Simulation summary

The (1 1 1) surface of cubic Laves phase SrIr2 (outermost layer half a plane of Ir, subsurface Sr) was studied in r²SCAN, where its vacuum work function equals 2.41 eV.

Within r²SCAN, the (1 1 0) surface of Nb4Co4Si7 in I4/mmm (outermost layer half a plane of Si, subsurface Si) is found to have a vacuum work function of 4.92 eV.

The (2 1 0) surface of pyrite copper ditelluride (outermost layer 1.5 Te (out of 2 Te), subsurface Cu) was studied in r²SCAN, where its vacuum work function equals 4.99 eV.

The (1 0 0) surface of Tm3Ir in Pnma (outermost layer 2 Tm, subsurface Ir) was studied in r²SCAN, where its vacuum work function equals 2.80 eV.

Within r²SCAN, the (0 1 1) surface of Sc3Mg4Al in Immm (outermost layer Mg, subsurface Sc and Al) is found to have a vacuum work function of 3.65 eV.

Within r²SCAN, the (0001) surface of CrB2 (chromium diboride) in P6_3/mmc (outermost layer Cr, subsurface 2 B) is found to have a vacuum work function of 5.10 eV. When CrB2 (P6/mmm) is measured, the work function is 3.36 eV (thermionic constant term, thermionic emission).

The (0001) surface of SrPtSb in P-6m2 (ending in Sr over PtSb) was studied in r²SCAN+rVV10, where its vacuum work function equals 2.94 eV.

The (1 1 0) surface of Ni5Ga3 in Cmmm (outermost layer half a plane of NiGa, subsurface Ni) was studied in r²SCAN, where its vacuum work function equals 4.73 eV.

The (10-10) surface of YPd2Ga3 in P6/mmm (outermost layer YGa, subsurface Pd) was studied in r²SCAN, where its vacuum work function equals 3.69 eV.

Within r²SCAN, the (0 0 1) surface of Sc6InS4 in Cmcm (outermost layer Sc, subsurface S) is found to have a vacuum work function of 3.11 eV.

Within r²SCAN, the (01-12) surface of Ba2Ta15O32 in R-3 (outermost layer 2 O, subsurface O) is found to have a vacuum work function of 4.05 eV.

The (0 1 1) surface of Hg3Te2Se in Imm2 (outermost layer half a plane of Hg, subsurface Se) was studied in r²SCAN+rVV10, where its vacuum work function equals 3.66 eV.

The (1 0 1) surface of Cr3PtN in P-4m2 (outermost layer 1.5 Cr (out of 2 Cr), subsurface CrPtN) was studied in r²SCAN, where its vacuum work function equals 3.83 eV.

The (10-12) surface of Y3As2P in P-3m1 (ending in Y3As2P over Y3As2P) was studied in r²SCAN, where its vacuum work function equals 3.95 eV.

The (0 0 1) surface of NiB (nickel monoboride) in I4_1/amd (outermost layer Ni, subsurface B) was studied in r²SCAN, where its vacuum work function equals 5.15 eV.

Within r²SCAN, the (1 0 1) surface of Sc3C4 in P4/mnc (outermost layer ScC, subsurface ScC and C) is found to have a vacuum work function of 3.15 eV.